Simulation summary

[r2SCAN] Cs2ZrBr3I3 in R3m, +1% biaxial strain in the (0001) plane: calculated minimum direct energy gap = 2.396 eV